Calculations on orthorhombic Al2Sb6Sr5 (Pnma) with r²SCAN+rVV10 yield a c-axis hole mass mh,c of 0.43 m_0, a mh* along a of 0.44 m_0 and a hole effective mass along [010] of 0.74 m_0.